amorphous In-Ga-Zn oxide (In:Ga:Zn = 4:2:3), O atom (bonded to 1 In, 1 Ga and 1 Zn; 3.04 Å from the defect) at an O vacancy (charge +2; the missing O was bonded to 3 In and 1 Ga; nearest metals In at 2.0 Å, In at 2.4 Å, In at 2.7 Å, Ga at 2.9 Å and In at 3.2 Å) by HSE06 on r²SCAN geometries (remark: such values missed their lab check; a learned potential made the glass) => ¹⁷O QCC (C_Q) 7.47 MHz
oxygen vacancy (V_O) close to the interface between amorphous Al$_2$O$_3$ and amorphous InGa$_3$Zn$_2$O$_8$, 5.1 Å into the amorphous Al2O3 from interface 2, total charge 0, reaction: the O vacancy + H2 → 2 H on its cations by HSE06 (remark: one path at one site in one model; the reactants have a lower arrangement; not checked against measurements) => relative energy of the initial state (zero: separated neutral site and H$_2$ gas molecule) 0.67 eV
wurtzite AlN with Ca on 16.7% of the cation sites and Sn on 16.7% of the cation sites, stress-free, one quasi-random Al32Ca8Sn8N48 cell by PBEsol (remark: the same calculation in r2SCAN+rVV10 missed its lab check) => high-frequency relative permittivity ε$_∞$ perpendicular to c 5.46, high-frequency relative permittivity ε$_∞$ along c 5.69
monoclinic (P21/c) Hf0.5Zr0.5O2 with Y on 6.25% of the cation sites, Sc on 6.25% of the cation sites and compensating vacancies on 3.12% of the O sites, stress-free, one quasi-random Hf14Zr14Y2Sc2O62 cell by r²SCAN => mean strain-clamped static permittivity, electronic plus ionic 18.3, lowest principal static dielectric constant at constant strain 15.6, intermediate principal static dielectric constant (strain-clamped) 18.8, largest principal static dielectric constant at fixed strain 20.4
argon–manganese neutral-atom pair in isolation, lowest electronic state found, spin-unrestricted by scalar-relativistic r²SCAN => excess of α over β electrons at an interatomic distance of 1.1 Å 3, excess of α over β electrons at an interatomic distance of 1.2 Å 3, excess of α over β electrons at an interatomic distance of 1.3 Å 3, excess of α over β electrons at an interatomic distance of 1.4 Å 3, excess of α over β electrons at an interatomic distance of 1.5 Å 3, excess of α over β electrons at an interatomic distance of 1.6 Å 5
Al in place of one Si atom 5.4 Å below the Si-terminated C49-TiSi2(021) surface, axes a < c < b by rev-vdW-DF2 (remark: the real surface would probably be partly covered by its own adatoms) => vertical position of Al above the clean surface's outermost atoms -5.52 Å, off-site displacement of Al 0.23 Å, shortest Al–Si distance 2.46 Å, shortest Al–Ti distance 2.61 Å, Bader charge on Al 0.64 e, maximum relaxation distance of any host atom 0.12 Å
the gas-phase ligand exchange Ga(C2H5)3 + AlCl3 → Ga(C2H5)2Cl + Al(C2H5)Cl2 by CCSD(T)//ωB97X-D3(BJ) (remark: not checked against measurements) => heat of reaction ΔH at 298 K -6.3 kJ mol⁻¹
gas-phase reaction SnF(OH)3 → SnF(OH)2 + OH by a collision-limit estimate on CCSD(T)//PBE0-D3(BJ) (remark: not checked against measurements) => upper bound on log10(k∞/s⁻¹) at 200 °C -23.5, upper bound on log10(k∞/s⁻¹) at 300 °C -16.4, upper bound on log10(k∞/s⁻¹) at 400 °C -11.3
the gas-phase dissociative ionization e⁻ + TaBr → Ta + Br⁺ + 2 e⁻ by r²SCAN-D4//ωB97X-D3(BJ) (remark: not checked against measurements; includes a large, rough spin-orbit shift; a ground state's spin is unsure; an atom's spin-orbit lowering may be too small) => minimum energy thermochemically required for the reaction at 0 K 15.57 eV
Ta$_2$B (space group No. 140), r2SCAN structure by HSE06 + Boltzmann transport with a constant mean free path (remark: the same calculation in r2SCAN missed its lab check; the lattice has imaginary phonons at 295 K in one or more functionals; so anisotropic that a polycrystal's value can lie far from the mean) => apparent Hall density at T = 295 K based on the magnitude of the average R$_H$ 9.94 ×10²² cm⁻³, Hall mobility at 295 K normalized to a 1 nm mean free path 0.507 cm2/V·s
monoclinic HfO2 (space group P21/c), Sn on Hf's site next to a vacancy of O, charge 0, on the O site with 3 Hf at 2.04 to 2.14 Å by r²SCAN (remark: such values missed their lab check) => initial-state shift in O 1s core-electron binding energy (ΔCEBE) from its perfect-crystal value, for a single atom 4.9 Å from the defect center 0.37 eV
gas-phase ion-pair dissociation e⁻ + BO(OH) → B(OH)⁺ + O⁻ + e⁻ by CCSD(T)//ωB97X-D3(BJ) (remark: not checked against measurements) => minimum energy thermochemically required for the reaction at 0 K 15.94 eV
zinc blende Zn$_{0.67}$Mg$_{0.33}$O doped with Ti on 2.08% of cation sites, charge-compensated by cation vacancies on 2.08% of cation sites, stress-free, one quasi-random Zn30Mg16TiO48 cell by r²SCAN (remark: not checked against measurements) => unit-cell dimension a 4.560 Å
amorphous InGaZnO_x (In/Ga/Zn molar ratio 1/3/2), O atom (bonded to 2 Ga and 1 Zn; 3.05 Å from the defect) at interstitial H (charge -1; as H on metal; nearest metals In at 1.8 Å, Ga at 2.7 Å, Ga at 2.7 Å, Zn at 2.8 Å and Zn at 2.9 Å) by r²SCAN (remark: such values missed their lab check; a learned potential made the glass; usually not the lowest form at this charge) => ¹⁷O QCC (C_Q) 4.32 MHz, quadrupole asymmetry parameter η 0.08
cubic diamond (C), point defect $\mathrm{Fe_{C}}$, net spin 0 μB at charge 0 and 1 μB at charge -1 by DD-r²SCAN + one-dimensional multiphonon theory with HSE06 coupling (remark: from an extrapolated curve; other routes probably dominate; such values missed their lab check badly, and real capture can be far faster) => electron capture cross-section σ$_n$ at 300 K via direct multiphonon emission, defect charge q = 0 before capture 1.1e-24 cm²
a-Si$_3$N$_4$ slab terminated by NH$_2$ (4.3 nm⁻²) and NH (4.3 nm⁻²), hexafluoroacetylacetone (enol) adsorbed, 1.16 nm² cell by transition-state theory on r²SCAN+rVV10 (remark: not checked against measurements; one patch of a glass that a learned potential made; the slab has a lower form) => Arrhenius activation energy of molecular desorption at 250 °C 0.76 eV, log10 of the prefactor of molecular desorption in s⁻¹ at 250 °C 18.1, log10 of the molecular desorption rate constant in s⁻¹ at 150 °C 9.0, log10 of the molecular desorption rate constant in s⁻¹ at 250 °C 10.8, log10 of the molecular desorption rate constant in s⁻¹ at 350 °C 11.9, log10 of the molecular desorption rate constant in s⁻¹ at 450 °C 12.7
Rh (space group No. 225), vacancy-mediated migration of Co, on Rh's site, paired with a vacancy of Rh by PBEsol on r²SCAN geometries (remark: not checked against measurements) => activation energy for migration in three dimensions 1.78 eV, highest saddle-point energy for solute jumps, relative to the most stable solute–vacancy pair 1.42 eV, E$_b$(solute–vacancy), with E$_b$ > 0 for attraction 0.03 eV
gaseous WCl4Br⁻, triplet, anion of: bromotetrachlorotungsten by ωB97M-V//ωB97X-D3(BJ) (remark: the singlet is spin-contaminated, so the true gap is probably about twice this) => electronic energy of the singlet state with respect to the triplet state 0.34 eV
zinc-blende GaSb (space group F-43m), Si on Sb's site, charge -1, no free-carrier scattering, 1e20 defects/cm³ by PBEsol (partly with r²SCAN force constants) + T-matrix and Boltzmann transport (remark: the same calculation in r2SCAN missed its lab check on dopants that give free carriers; the host's gap nearly or wholly closes in this functional) => average phonon-defect scattering rate at 0.5 THz due to the mass difference only 0.038 ns⁻¹, average phonon-defect scattering rate at 1 THz due to the mass difference only 0.73 ns⁻¹, average phonon-defect scattering rate at 1.5 THz due to the mass difference only 7.5 ns⁻¹, average phonon-defect scattering rate at 2 THz due to the mass difference only 26 ns⁻¹, average phonon-defect scattering rate at 3 THz due to the mass difference only 12 ns⁻¹
amorphous InGaZnO$_4$ (a-InGaZnO$_4$), O atom (bonded to 1 In, 1 Ga and 1 Zn at 1.83 to 2.18 Å), defect-free, quenched sample 2 by HSE06 on r²SCAN geometries (remark: such values missed their lab check; a learned potential made the glass) => ¹⁷O QCC (C_Q) 4.05 MHz
amorphous InGaZnO_x (In/Ga/Zn molar ratio 2/1/2), O atom (bonded to 3 In and 1 Zn at 1.99 to 2.25 Å), defect-free, quenched sample 1 by LAK on r²SCAN geometries (remark: such values missed their lab check; a learned potential made the glass) => ¹⁷O QCC (C_Q) 1.84 MHz
wurtzite ZnO, point defect $\mathrm{As_{O}}$, neutral, 1 unpaired electron by HSE06 => d$_{NN}$(As–Zn) 2.30 Å, spring constant for stretching between arsenic and the closest zinc atom 7.9 eV/Å², interatomic distance r_As–Zn (2nd nearest Zn) 2.32 Å, As–Zn stretching force constant for the 2nd nearest Zn atom 7.0 eV/Å², As–Zn distance (3rd nearest Zn atom) 2.32 Å, k$_{stretch}$(As–Zn) for the 3rd nearest Zn 8.0 eV/Å²
AlN(10$\bar{1}$0) surface carrying 4.3 adsorbed hydrogen atoms per nm², with no adsorbates beforehand, 0.93 nm² cell by r²SCAN+rVV10 => mean Bader charge before modification of surface Al bonded to 1 H of the added atoms 2.43 e, mean net atomic charge (Bader) after modification, surface Al with 1 added H neighbours 2.45 e, d$_{bb}$(Al–N), mean over intact back bonds, before modification, surface Al bonded to 1 added H 1.810 Å, mean d(Al–N) of intact back bonds, post-modification, surface Al with 1 added H 1.896 Å
seventh intermediate in the aqueous cleavage of the Si-N bond of Si(NHSiH3)2F-NHSiH3 (a cluster model of silicon nitride) by water (helped by H3PO4), 3 further explicit waters, etchant at 1 mol/L, associative path; at this point: adduct by B3LYP-D4/C-PCM => Si–N_LG distance (LG: leaving group) 2.014 Å, interatomic distance between Si and O in the new bond 1.683 Å, angle between the newly bound group and the leaving group at the reaction center 85 degrees
gaseous LaH(vinyl)2, name: hydridodivinyllanthanum by ωB97X-D3(BJ) => zero-point energy correction 2.335 eV
Zr in place of one Al atom 2.2 Å below the Al/Ir-terminated IrAl(110) surface by r²SCAN+rVV10 on rescaled rev-vdW-DF2 geometries (remark: the same calculation in rev-vdW-DF2 missed its lab check on pure metals) => E$_{sub}$ (Zr replacing Al, solid Zr and Al as references) 0.45 eV, energy change on moving the impurity to this site from an equivalent site 4.4 Å below the surface -0.40 eV
2D GeS (monolayer, SnS prototype), at -4% biaxial strain, relaxed from a polar start by HSE06 on r²SCAN+rVV10 geometries (remark: not checked against measurements) => in-plane 2D electric polarization 569 pC/m, Z$_{eff}$ per metal atom over its polar displacement 4.6 e
gas-phase reaction PbH2 → PbH + H by PBE0-D3(BJ) (remark: spin-orbit coupling is treated only roughly) => DH_298 (bond dissociation enthalpy) 202.7 kJ mol⁻¹, ΔS$_{rxn}$ at 298 K and 1 bar 98 J/(mol K)
Ru_6 cluster on 1L-MoSe$_2$, lowest form found, unreacted with the surface by PBEsol (remark: the same calculation in r2SCAN+rVV10 missed its lab check; its magnetic state differs between methods) => cluster binding energy per atom vs. separated adatoms on the surface (positive = bound) 1.59 eV, E$_{detach}$ (one atom to an isolated adatom) 2.50 eV, energy per atom relative to the bulk metal 2.84 eV, energy released per atom on forming the adsorbed cluster from free gas-phase atoms (positive if exothermic) 4.93 eV, E$_{frag}$ (3 + 3 atoms, fragments adsorbed) 3.53 eV
antipolar orthorhombic (Pbca) ZrO2 with Mg on 3.12% of the cation sites and compensating vacancies on 1.56% of the O sites, clamped to the polar phase's (111) plane at +1% biaxial strain, in its own lowest orientation, one quasi-random Zr31MgO63 cell by PBEsol (remark: not checked against measurements) => shortest axis of the pseudocubic unit cell 5.054 Å, intermediate edge length of the pseudocubic cell 5.097 Å, max(a$_{pc}$, b$_{pc}$, c$_{pc}$) 5.273 Å
clean InP(110), reaction Al(CH3)3(g) → Al(CH3)2* + CH3* (dissociative adsorption; Al(CH3)2 goes to the P atom and CH3 to the In atom) at two bonded surface atoms (bare In and bare P), 1.47 nm² cell by r²SCAN+rVV10 (remark: charges from the smooth valence density) => total Bader charge of the atoms that came from the gas (at the transition state) 0.32 e, total Bader charge of the atoms that came from the gas (with the products adsorbed) 0.34 e
t-phase Hf$_{0.5}$Zr$_{0.5}$O$_2$ (space group P42/nmc) with 6.25 cation% Si, clamped to the polar phase's (001) plane at 0% biaxial strain, in its own lowest orientation, one quasi-random Hf15Zr15Si2O64 cell by PBEsol (remark: not checked against measurements; the tetragonal cell is distorted, and is tetragonal only on average) => orientationally averaged ε$_∞$ 5.18